Calculations on a Si dangling bond back-bonded to two O atoms and one Si atom near the SiO$_2$/Si$_{0.75}$Ge$_{0.25}$(110) interface (Si$_{0.75}$Ge$_{0.25}$ strained to Si) (1.4 Å into the amorphous SiO2 from interface 1, total charge -1, reaction: Si-H + H in a bond of the channel → bare Si + H2) with HISS (remark: one path at one site in one model; the bonds that change differ from those named; the same calculation in HSE06 missed its lab check) yield an energy of the initial state relative to the neutral dangling bond alone, H2 in the gas and an electron at the conduction edge of Si0.75Ge0.25 of -0.73 eV and an energy of the transition state relative to the neutral dangling bond alone, H2 in the gas and an electron at the conduction edge of Si0.75Ge0.25 of 1.69 eV.